Simulation summary

## tetragonal Hf-Cu-Ga compound Hf$_2$Cu$_2$Ga (P4/mbm)
r²SCAN results
mean Bader effective charge Q$_B$ of Hf: 1.50 e
mean Bader effective charge Q$_B$ of Cu: -1.21 e
mean Bader effective charge Q$_B$ of Ga: -0.60 e

## orthorhombic strontium tin oxide SrSnO$_2$ (Pmmn)
r2SCAN+rVV10 results
Bader volume averaged over Sr sites: 17.3 Å^3
Bader volume averaged over Sn sites: 29.5 Å^3
Bader volume averaged over O sites: 17.6 Å^3

## hexagonal scandium tin sulfide Sc$_5$Sn$_3$S (P6$_3$/mcm)
r²SCAN results
Sc 3d PDOS at E$_F$ (states/eV/Sc atom): 0.86
Sn 5s PDOS at E$_F$ (states/eV/Sn atom): 0.005
Sn 5p PDOS at E$_F$ (states/eV/Sn atom): 0.055
S 3p PDOS at E$_F$ (states/eV/S atom): 0.038

## Ta5Ru6Ga (Immm)
r²SCAN results
average volume per atom: 15.3 Å3/atom

## C14H14Cl2N4Pb (P2/c)
r2SCAN+rVV10 results
electric field gradient V$_{zz}$ at Pb: -1.56 ×10²¹ V/m²
(V$_{xx}$ − V$_{yy}$)/V$_{zz}$ at the Pb site: 0.97
electric field gradient V$_{zz}$ at Cl: -4.08 ×10²¹ V/m²
(V$_{xx}$ − V$_{yy}$)/V$_{zz}$ at the Cl site: 0.39
magnitude of the Cl quadrupole coupling constant: 8.07 MHz
highest pure quadrupole resonance frequency of chlorine: 4.14 MHz

## rhombohedral tin ditelluride (R$\bar{3}$m)
r2SCAN+rVV10 results
DOS(E$_F$): 0.31 per eV per atom

## tetragonal silver tetrachlorogallate (I$\bar{4}$)
r2SCAN+rVV10 shifted to the HSE06 gap results
refractive index for 589 nm light polarised normal to the c axis: 1.78
refractive index for 589 nm light polarised parallel to the c-axis: 1.77

## tetragonal gadolinium cobalt boride GdCo$_2$B$_2$ (I4/mmm)
r²SCAN results
interband contribution to ε$_2$ at 3 eV: 9.8
interband contribution to ε$_2$ at 5 eV: 8.1